First-principles data

CaLa2AlO in P4/mmm | DFT (PBEsol) | resistivity at 300 K: 31.5 μΩ cm